First-principles data

an O vacancy with 2 N in place of 2 O beside it near the interface of amorphous HfO2 on amorphous In2O3 (2.4 Å into the amorphous In2O3 from interface 1) was studied in r2SCAN (remark: one site in one model; one charge is only metastable; the defect moves or rebonds away from this site; a nearby site is lower; a lower state of another sort isn't counted; an unsure charge correction; the same calculation in HSE06 missed its lab check), where its +5/+4 trap level above the valence band edge of amorphous In₂O₃ equals 4.18 eV.